Simulation summary

| Compound | Symmetry | Case | lab value | Method | Result |
|---|---|---|---|---|---|
| GaIn<sub>7</sub>Se<sub>4</sub>S<sub>4</sub> | P3m1, No. 156 | at 0.5 GPa | - | HSE06+D3 | lattice constant a 3.900 Å; lattice constant c 33.22 Å; density 5.000 g/cm³; mean distance to the nearest neighbour 2.553 Å; shortest distance from Se to its first shell of neighbours 2.606 Å; longest distance from Se to its first shell of neighbours 2.610 Å |
| Sn<sub>4</sub>HfS<sub>8</sub>Se<sub>2</sub> | C2/m, No. 12 | +3% biaxial strain in the (001) plane | - | r²SCAN+D3(BJ) | lattice constant a 23.62 Å; lattice constant b 3.786 Å; lattice constant c 8.372 Å; density 4.859 g/cm³; mean distance to the nearest neighbour 2.589 Å; shortest distance from Se to its first shell of neighbours 2.688 Å |
| LuYO<sub>3</sub> | Pnma, No. 62 | -1.5% biaxial strain in the (100) plane | - | r2SCAN | lattice constant a 5.926 Å; lattice constant b 8.142 Å; lattice constant c 5.501 Å; density 7.804 g/cm³; mean distance to the nearest neighbour 2.183 Å; shortest distance from Lu to its first shell of neighbours 2.168 Å |
| wolframite-type ScTaO4 | P2/c | - | - | PBEsol | lattice constant a 4.804 Å; lattice constant b 5.679 Å; lattice constant c 5.104 Å; density 6.917 g/cm³; mean distance to the nearest neighbour 1.955 Å; β of the conventional cell 91.44 ° |
| trirutile Ta<sub>2</sub>MgO<sub>6</sub> | - | -4.5% biaxial strain in the (001) plane | unstrained Ta2MgO6 (trirutile, P42/mnm): a = 4.713, c = 9.187 Å | HSE06 | lattice constant a 4.510 Å; lattice constant c 9.487 Å; density 8.298 g/cm³; mean distance to the nearest neighbour 1.939 Å; shortest distance from O to its first shell of neighbours 1.927 Å; longest distance from O to its first shell of neighbours 2.089 Å |
| BiSnIn | Pnma, No. 62 | - | - | r2SCAN | lattice constant a 9.673 Å; lattice constant b 3.271 Å; lattice constant c 11.14 Å; density 8.336 g/cm³; mean distance to the nearest neighbour 3.184 Å |
| Ga<sub>2</sub>In<sub>3</sub>AsSb<sub>4</sub> | R3m, No. 160 | -0.5% biaxial strain in the (0001) plane | - | r2SCAN | lattice constant a 4.432 Å; lattice constant c 54.81 Å; density 5.587 g/cm³; mean distance to the nearest neighbour 2.663 Å; shortest distance from As to its first shell of neighbours 2.462 Å; longest distance from As to its first shell of neighbours 2.691 Å |
| beta-InSe | - | at 2 GPa | InSe (hexagonal, P63/mmc) at ambient pressure: density 5.55 g/cm³; InSe (β, P63/mmc) at ambient pressure: a = 4, c = 16.62 Å (exfoliated flakes, X-ray diffraction) | HSE06+D3 | lattice constant a 3.967 Å; lattice constant c 16.47 Å; density 5.735 g/cm³; mean distance to the nearest neighbour 2.617 Å; shortest distance from Se to its first shell of neighbours 2.617 Å; longest distance from Se to its first shell of neighbours 2.617 Å |